Simulation summary

ordered Hf<sub>0.5</sub>Zr<sub>0.5</sub>O<sub>2</sub> (Pc), (Sc<sub>Hf</sub>–W<sub>Hf</sub>) defect complex, polar orthorhombic phase, Hf and Zr in alternate (001) planes, charge 0, spin 1/2, about C1 symmetry, nucleus: Zr with 7 O at 2.03 to 2.25 Å, 3.47 Å from the atom with the most spin by HSE (remark: hardly checked against measurements for such a metal; the isotropic part is numerically unsure by about 3 MHz; the isotropic part lacks core polarization) -> isotropic ⁹¹Zr hyperfine coupling a -11.5 MHz
monoclinic ZrO<sub>2</sub>, point defect Se<sub>O</sub>, charge -1, spin 1/2, on the O site with 3 Zr at a mean 2.09 Å, about C1 symmetry, nucleus: Zr with 6 O at 2.14 to 2.27 Å and 1 Se at 2.49 Å, with the most spin by PBEsol on HSE06 geometries (remark: hardly checked against measurements for such a metal; much of the isotropic part may be the PAW potential's error; the isotropic part is numerically unsure by about 3 MHz; the orbital term is left out, and may be large; the isotropic part lacks core polarization) -> isotropic ⁹¹Zr hyperfine coupling a 31.5 MHz
c-In<sub>2</sub>O<sub>3</sub>, (Zr<sub>In</sub>–F<sub>i</sub>) defect complex, charge +1, spin 1/2, on the In site with 6 O at a mean 2.19 Å, about C1 symmetry, nucleus: Zr with 6 O at 2.08 to 2.19 Å and 1 F at 2.09 Å, part of the defect, 2.14 Å from the atom with the most spin by r2SCAN on HSE06 geometries (remark: a lower, rearranged state exists; the isotropic part is numerically unsure by about 3 MHz; the isotropic part lacks core polarization; in a test radical the isotropic part was over 25% off the all-electron value) -> isotropic ⁹¹Zr hyperfine coupling a 8.36 MHz